Calculated properties

compound  symmetry  system  method  calculated bandgap energy [eV]  experiment
BiInSnTe<sub>4</sub>  -  two-dimensional structure  GW (G0W0 from PBE)  0.63  -
MnFeCo20Pt2  Amm2  -  DFT-HSE06  0.00  -
trigonal Ag<sub>2</sub>Al<sub>6</sub>CoRu  P3m1  biaxially strained by -3.6% in the (10-10) plane, cell otherwise fixed  DFT-HSE06  0.00  -
GaB7N8  Imm2  -  GFN1-xTB (tight binding)  0.55  -
cubic AuCaCuLa  F-43m  -  HSEsol  0.00  -
tetragonal Fe<sub>2</sub>I<sub>2</sub>O<sub>4</sub>Sr<sub>3</sub>  I4/mmm  -  DFT-r2SCAN  0.00  -
Mg3ZnSTe3  R3m  -  vdW-DF-cx  1.59  -
cubic lithium gallium nitride  Ia-3  -  DD-RSH-CAM+SOC  4.51  optical gap 4.15 eV (Li3AlN2 type, 298 K, optical absorbance and photoacoustic)
tetragonal Ca<sub>2</sub>Ge<sub>3</sub>InIr<sub>4</sub>  P-4m2  [001] axis strained uniaxially by -3.6%  HISS  0.00  -
trigonal Al<sub>4</sub>CuNi  P3m1  -  TPSS  0.00  -
rhombohedral Al<sub>6</sub>C<sub>3</sub>N<sub>2</sub>  R-3m  [1-100] axis strained uniaxially by +0.5%  DFT-PBEsol  0.00  -
orthorhombic BaO<sub>6</sub>PbSn<sub>2</sub>  Pmm2  -4.5% isotropic strain within the (010) plane  HSE06@PBE  3.16  -